Within r²SCAN, Zn<sub>3</sub>Al<sub>2</sub> (No. 166) is found to have an electronic density of states at the Fermi level N(E<sub>F</sub>) of 0.29 per eV per atom.